Calculations on N on O's site in amorphous In-Ga oxide (In:Ga = 3:1) with DD-PBE0 (remark: a learned potential made the glass; not checked against measurements, and a related check on crystals missed; the sites that gave a value needn't be typical) yield a σ(ΔE_rxn) over sites for filling V_O from ½N2 (q = 0 → -1, E_F = E_C) of 0.42 eV.